DFT results

We ran ωB97X-D3(BJ) on the gas-phase silylation reaction ReF6 + SiHCl3 → Re(SiCl3)F5 + HF and found that its distance between the Re and F atoms of the reacting bond in the first reactant is 1.82 Å, its Mayer bond order of the reacting Re-F bond in the first reactant is 1.07, its q_Hirshfeld(Re) in the first reactant is 0.92 e, its length of the reacting H–Si bond in the second reactant is 1.47 Å and its Mayer bond order of the reacting H-Si bond in the second reactant is 0.94.